Computed values

Within DFT (PBEsol), NiIr₄ in No. 12 is found to have an average DOS within approximately ±0.4 eV of the Fermi level of 1.147 states/eV per atom, a spin polarisation in the vicinity of the Fermi level of -1.28 % and a maximum local spin moment of 0.055 Bohr magnetons. The (110) surface of Au4Ag3Sn2 in C2/m (7.7 Å film) was studied in r2SCAN meta-GGA, where its theoretical E_gap equals 0.0 eV. Within HSE06 hybrid DFT, C incorporated on the N sublattice (site 1 of 3) in Ga₅InN₃As₃ in No. 156 (1-in-12 replacement) is found to have a theoretical HOMO-LUMO energy gap ΔEHL of 0.000 eV. A (010)-oriented surface of double perovskite ReFeCa₂O₆ (d_slab = 8.3 Å) was studied in vdW-DF2 (remark: doubtful), where its average DOS within approximately ±0.2 eV of the Fermi level equals 0.288 states/eV per atom, its spin polarisation in the vicinity of the Fermi level equals -27.25 % and its maximum local spin moment equals 3.172 Bohr magnetons. Within PET-OMat-S (machine-learned potential), LaAgAl4Ge2 in R-3m is found to have a B0 of 72 GPa. Within r2SCAN meta-GGA, a neutral Pt-site vacancy (site 4 of 4) in InPt₉Ti₂ in No. 123 (cell size N_atoms = 24) is found to have an average DOS within approximately ±0.4 eV of the Fermi level of 0.410 states/eV per atom. Zn substituting for Co in Rb2AgCoCl6 in Fm-3m (1 in 4) was studied in DFT (PBEsol), where its net magnetic moment of the simulation cell (spin only) equals 0.991 Bohr magnetons and its maximum local spin moment equals 0.315 Bohr magnetons. Within r2SCAN meta-GGA, ordered Ba₀.₅Sr₀.₅Ir in No. 26 is found to have an average distance from Sr to its 13 nearest neighbors of 3.636 angstrom. Within r2SCAN meta-GGA, Pt₁₇SnW₉ in No. 44 is found to have an average DOS within approximately ±0.4 eV of the Fermi level of 0.528 states/eV per atom. A (001)-oriented surface of AgRbS₃ in No. 15 (d_slab = 3.5 Å) was studied in HISS, where its valence band maximum below the vacuum level equals 5.7 eV. A (100)-oriented surface of Au₃Pd₂Ca₂ in No. 12 (d_slab = 13.4 Å) was studied in r2SCAN+SOC, where its average DOS within approximately ±0.2 eV of the Fermi level equals 0.349 states/eV per atom. SnCuCa in No. 189 was studied in r2SCAN meta-GGA, where its formation energy per atom equals -0.4 eV atom⁻¹.